| compound | space group | system | theory | remark | result |
|---|---|---|---|---|---|
| Si36F8O68 model of FSG (SiOF) containing 7 atom % F | - | one H2 molecule, at one cell's lowest site, centred 2.97 Å from the nearest atom of the undisturbed glass, closest contact H to F 2.82 Å | PBE0-D3(BJ) on r²SCAN+rVV10 geometries | not checked against measurements; the glass is a bond-switching model | solution energy (from the free gas, negative if bound) -0.14 eV |
| hybrid organosilica glass (SiCOH) with CH2 substituted for one in four bridging oxygens (simulation cell Si32C16O48H32) | - | one NO molecule, at one cell's lowest site, centred 2.94 Å from the nearest atom of the undisturbed glass, closest contact N to H 2.64 Å | r²SCAN+rVV10 | not checked against measurements; the glass is a bond-switching model; the search can miss sites where the gas takes an electron or reacts | solution energy (from the free gas, negative if bound) -0.35 eV; zero-point correction to the solution energy 0.02 eV |
| a-SiO2 with a low mass density | - | one Ar atom, at one cell's lowest site, centred 3.35 Å from the nearest atom of the undisturbed glass, closest contact Ar to O 3.36 Å | r²SCAN on r²SCAN+rVV10 geometries | not checked against measurements; the glass is a bond-switching model | solution energy (from the free gas, negative if bound) -0.07 eV |
| NiAl | Pm-3m | interstitial B, most stable site, B next to 2 Ni and 4 Al, B taken from B2H6 with release of H2 | r²SCAN+rVV10 on rescaled r²SCAN geometries | not checked against measurements | solution energy (without zero-point energy) 3.00 eV; solution energy (with zero-point energy from r2SCAN) 2.68 eV |
| zirconium nitride (ZrN) | Fm-3m | Co incorporated on the Zr sublattice (CoZr), rich limits set by the pure elements or spontaneous vacancies, ignoring other compounds | optB86b-vdW on r²SCAN geometries | not checked against measurements | solution energy (Zr-rich, Co from bulk Co) 3.87 eV; solution energy (N-rich, Co from bulk Co) 1.05 eV |
| an extra Mg atom in porous organosilicate glass (SiCOH) with two methyl groups to three Si | - | charge +2, Fermi level at mid-gap, mean over cells' lowest sites | r²SCAN | not checked against measurements; the glass is a bond-switching model | solution energy (against bulk Mg) 0.83 eV; solution energy (against a free Mg atom) -0.88 eV |
| Al3Sc | Pm-3m | interstitial F, most stable site, F next to 3 Al and 1 Sc, F taken from HF with release of H2 | r²SCAN | not checked against measurements | solution energy (without zero-point energy) 0.73 eV; solution energy (with zero-point energy) 0.66 eV |
| trinickel silicide (Ni3Si) | Pm-3m | C trapped at a vacancy of Ni, C next to 5 Ni, including the vacancy's formation, C taken from CH4 with release of H2, removed Ni referred to the pure element | r²SCAN+rVV10 on rescaled r²SCAN geometries | not checked against measurements | solution energy (without zero-point energy) 3.92 eV; solution energy (with zero-point energy from r2SCAN) 3.39 eV |
| iridium monosilicide (IrSi) | Pnma | N trapped at a vacancy of Si, N next to 4 Ir, host Ir displaced off the lattice sites, including the vacancy's formation, N taken from NH3 with release of H2, removed Si referred to the pure element | r²SCAN | not checked against measurements | solution energy (without zero-point energy) 5.26 eV; solution energy (with zero-point energy) 4.84 eV |
| tantalum nitride (TaN) | P-62m | F interstitial (F_i), most stable site, F next to 4 Ta and 6 N, F taken from F2 gas | RPBE on rescaled r²SCAN geometries | not checked against measurements | solution energy (without zero-point energy) -0.36 eV; solution energy (with zero-point energy from r2SCAN) -0.30 eV |
| amorphous SiBCN with 8% H (modelled as Si28B24N54C8H10) | - | one He atom, at one cell's lowest site, centred 2.6 Å from the nearest atom of the undisturbed glass, closest contact He to H 2.60 Å | r²SCAN+rVV10 | not checked against measurements; the glass is a bond-switching model | solution energy (from the free gas, negative if bound) -0.05 eV; zero-point correction to the solution energy 0.02 eV |
| Ga atom dissolved interstitially in amorphous Si4O5N2 | - | charge +2, Fermi level at mid-gap, mean over cells' lowest sites | r²SCAN+rVV10 on r²SCAN geometries | not checked against measurements; a learned potential made the glass; charge or spin leaves the guest in some cells | solution energy (against bulk Ga) 2.77 eV; solution energy (against a free Ga atom) -0.26 eV |
| interstitial La in a-SiCN:H with 39 at.% H | - | charge 0, mean over cells' lowest sites | DD-PBE0 on r²SCAN geometries | not checked against measurements; the glass is a bond-switching model | solution energy (against a free La atom) -3.85 eV |
| titanium nitride (TiN) | Fm-3m | O interstitial (O_i), most stable site, O next to 4 Ti and 4 N, O taken from H2O with release of H2 | PBEsol on rescaled r²SCAN geometries | not checked against measurements | solution energy (without zero-point energy) 4.86 eV; solution energy (with zero-point energy from r2SCAN) 4.69 eV |
| Bi atom dissolved interstitially in amorphous Si3N4 | - | charge +3, Fermi level at mid-gap, mean over cells' lowest sites | HSE06 on r²SCAN geometries | not checked against measurements; a learned potential made the glass; the guest binds to a flaw of the glass in some cells | solution energy (against a free Bi atom) 2.38 eV |
| Mo3Al | Pm-3n | F trapped at a vacancy of Al, F next to 5 Mo, including the vacancy's formation, F taken from F2 gas, removed Al referred to the pure element | r²SCAN | not checked against measurements | solution energy (without zero-point energy) 2.28 eV; solution energy (with zero-point energy) 2.30 eV |
| SiO2 glass with six Si atoms per OH group (represented by Si36O75H6) | - | one CO2 molecule, at one cell's lowest site, centred 2.92 Å from the nearest atom of the undisturbed glass, closest contact O to H 2.23 Å | r²SCAN on r²SCAN+rVV10 geometries | not checked against measurements; the glass is a bond-switching model | solution energy (from the free gas, negative if bound) -0.30 eV |
| Li atom dissolved interstitially in amorphous InGaZnO4 | - | charge +1, Fermi level at mid-gap, mean over cells' lowest sites | PBEsol on r²SCAN geometries | not checked against measurements; a learned potential made the glass | solution energy (against bulk Li) -3.44 eV; solution energy (against a free Li atom) -5.12 eV |
| an extra Al atom in hydrogenated amorphous silicon carbide (SiC:H) with 42% H | - | charge +1, Fermi level at mid-gap, mean over cells' lowest sites | HSE06 on r²SCAN geometries | not checked against measurements; the glass is a bond-switching model | solution energy (against a free Al atom) -1.87 eV |
| hydrogenated amorphous carbon (a-C:H, 36 at.% H, C96H54 cell) | - | one N2 molecule, at one cell's lowest site, centred 2.69 Å from the nearest atom of the undisturbed glass, closest contact N to H 2.62 Å | r²SCAN on r²SCAN+rVV10 geometries | not checked against measurements; the glass is a bond-switching model; for the intact gas, which may also react with the glass | solution energy (from the free gas, negative if bound) -0.04 eV |
| purple plague (AuAl2) | Fm-3m | N interstitial (N_i), most stable site, N taken from NH3 with release of H2 | PBEsol on rescaled r²SCAN geometries | not checked against measurements | solution energy (without zero-point energy) 2.51 eV; solution energy (with zero-point energy from r2SCAN) 2.09 eV |
| titanium (Ti) | P63/mmc | C interstitial (C_i), most stable site, C next to 6 Ti, C taken from CH4 with release of H2 | r²SCAN | this method missed its lab check on heats of solution | solution energy (without zero-point energy) -0.60 eV; solution energy (with zero-point energy) -1.16 eV |
| hafnium nitride (HfN) | Fm-3m | Na interstitial (Na_i) | optB86b-vdW on r²SCAN geometries | not checked against measurements | solution energy (against bulk Na) 9.66 eV |
| molybdenum phosphide (MoP) | P-6m2 | Cu incorporated on the Mo sublattice (CuMo) | optB86b-vdW on r²SCAN geometries | not checked against measurements | solution energy (against bulk Cu and bulk Mo) 2.36 eV |
| indium interstitial in hydrogenated silicon nitride glass (SiN:H), 20 at.% hydrogen | - | charge +2, Fermi level at mid-gap, mean over cells' lowest sites | PBEsol on r²SCAN geometries | not checked against measurements; the glass is a bond-switching model; the guest binds to a flaw of the glass in some cells | solution energy (against bulk In) 3.10 eV; solution energy (against a free In atom) 0.38 eV |
| Mo atom dissolved interstitially in amorphous Ta2O5 | - | charge +6, Fermi level at mid-gap, mean over cells' lowest sites | HSE06 on r²SCAN geometries | not checked against measurements; a learned potential made the glass | solution energy (against a free Mo atom) -7.81 eV |
| zinc interstitial in hydrogenated silicon nitride glass (SiN:H), 20 at.% hydrogen | - | charge +1, Fermi level at mid-gap, mean over cells' lowest sites | PBEsol on r²SCAN geometries | not checked against measurements; the glass is a bond-switching model; the guest binds to a flaw of the glass in some cells | solution energy (against bulk Zn) 2.05 eV; solution energy (against a free Zn atom) 0.47 eV |
| single Zn interstitial in H-free a-SiOC containing 9% C | - | charge +1, Fermi level at mid-gap, mean over cells' lowest sites | PBEsol on r²SCAN geometries | not checked against measurements; the glass is a bond-switching model | solution energy (against bulk Zn) 2.21 eV; solution energy (against a free Zn atom) 0.63 eV |
| Ti2CN | I41/amd | Mo interstitial (Mo_i), an ordered alloy | PBEsol on r²SCAN geometries | not checked against measurements | solution energy (against bulk Mo) 9.73 eV |
| Fe atom dissolved interstitially in amorphous SiO2 | - | charge +1, Fermi level at mid-gap, mean over cells' lowest sites | HSE06 on r²SCAN geometries | not checked against measurements; a learned potential made the glass | solution energy (against a free Fe atom) -1.52 eV |
| Nb4N3 | I4/mmm | Cu incorporated on the N sublattice (CuN), the lowest of the inequivalent sites | optB86b-vdW on r²SCAN geometries | not checked against measurements | solution energy (against bulk Cu and N2) 5.81 eV |
| platinum dialuminide (PtAl2) | Fm-3m | Cl trapped at a vacancy of Pt, Cl next to 8 Al, including the vacancy's formation, Cl taken from Cl2 gas, removed Pt referred to the pure element | RPBE on rescaled r²SCAN geometries | not checked against measurements | solution energy (without zero-point energy) 2.28 eV; solution energy (with zero-point energy from r2SCAN) 2.28 eV |